DFT results

When tetragonal RuCo₂NiSi₈ [P4/mmm] is calculated with LDA (remark: doubtful: it includes the strain energy of another functional's geometry), the E_f is -0.5 eV atom⁻¹.

We ran PET-MAD-S 1.6+D3(BJ) (machine-learned potential) on tetragonal BaYSe₂F [P4/mmm] and found that its E_f is -2.9 eV atom⁻¹.

When monoclinic CdGeAsSb [Cc] is calculated with HSE06 (remark: doubtful: it includes the strain energy of another functional's geometry), the E_f is -0.1 eV atom⁻¹.

We ran LDA on trigonal Zr₂Pt₂Se₇Te [P3m1] (remark: doubtful: it includes the strain energy of another functional's geometry) and found that its E_f is -0.8 eV atom⁻¹.